PBEsol gives a (001) slab of thallium(I) astatide [Fm-3m, cubic] (10.5 Å slab) an IP of 5.0 eV. HSEsol predicts that a (10-11) slab of GaO3Si [P-31m, trigonal] (10.1 Å slab) has an IP of 7.9 eV. r²SCAN predicts that a (110) slab of InScSe3Zn [Cmcm, orthorhombic] (11.2 Å slab) has an IP of 5.4 eV. optB88-vdW gives a sheet of Sn2HfSiO6 [R3] (2 layers) (remark: doubtful) an IP of 4.9 eV. PBEsol gives a (100) slab of copper(II) tantalate [Imm2, orthorhombic] (11.3 Å slab) an IP of 6.7 eV. HSE06+D3(BJ) gives a 2D sheet of Ac2Br2Si [P-3m1, trigonal] (1L nanosheet) an IP of 4.9 eV. HISS+SOC gives a (11-20) slab of CdPb3S2Se2 [R-3m, rhombohedral] (8.3 Å slab) an IP of 5.5 eV. HSE06 predicts that a (010) slab of ordered Ge0.75Si0.25 [Pmm2, orthorhombic] (6.5 Å layer with hydrogen surface passivation) has an IP of 4.8 eV. r2SCAN+rVV10 gives a (001) slab of thallium(I) metaphosphate [P21/c, monoclinic] (12.1 Å slab) an IP of 6.9 eV. r²SCAN gives a (100) slab of F5K2Ti [Immm, orthorhombic] (8.0 Å slab) an IP of 2.1 eV. r²SCAN predicts that the (11-20) surface of RbGdO2 [R-3m] (5.3 Å film) has an IP of 3.0 eV. HSE06 predicts that the (100) surface of MgHg2Te3 [Cmc21] (6.9 Å film) has an IP of 6.0 eV.